Crystal, Symmetry, Theory, Density of states N(E) averaged over approximately E_F ± 0.2 eV [states/eV per atom]
ordered Ga₂S₀.₅Se₀.₅Te₂, #160, rev-vdW-DF2, 0.385
Ni5GaAs, P4/mmm, optB88-vdW, 0.219